First-principles data

Crystal & Case & Method & Remark & d_TS(Mo-C), breaking bond [Å] & Absolute value of the transition-state imaginary frequency, frozen slab [cm-1] & net charge on the adsorbate at the saddle point (Bader partitioning) [e] & ZPE difference between transition state and initial state [eV] \\
\hline
Mo(CH₂CHCHCH₂)(CH₂CHCCH₂)* → Mo(CH₂CHCHCH₂)* + CH₂CHCCH₂* on Mo(110) precovered with 8.0 O atoms/nm² & supercell area of 1.12 nm² & rev-vdW-DF2 & the layer rearranges into a higher form than its reference, and a lower one may exist; DFT didn't follow the whole path & 3.16 & 19 & -0.56 & 0.03 \\